Simulation summary

At the rev-vdW-DF2 level, a 2D slab of ZrSnS₄ (space group Pmn2₁) (2 layers) shows a cleavage energy of 0.30 J/m2.

According to SCAN, a (100)-oriented surface of Ga₂SbS₄ (space group I4/m) (14.4 Å film) has a WF of 5.73 eV.